DFT results

r2SCAN predicts that silicon on the aluminum site in AlGa2AsSb2 (space group P3m1) (sublattice concentration 1/4) (remark: doubtful) has a substitutional energy of 1.4 eV. PBE+D3(BJ) gives As substituting for Se in HfZrS2Se2 (space group P-3m1) (1 in 8) a substitutional energy of 2.0 eV. SevenNet-l3i5 (machine-learned potential) gives tin on the titanium site in TiZrHfN3 (space group P3m1) (+3% biaxial strain in the (0001) plane, 1/4 doping) a substitutional energy of 5.5 eV. PBE predicts that N substituting for C (next to 1 Hf and 3 Mo) in Hf2MoSiC4 (space group P3m1) (1 in 16) (remark: doubtful: it includes the strain energy of another functional's geometry) has a substitutional energy of -1.8 eV.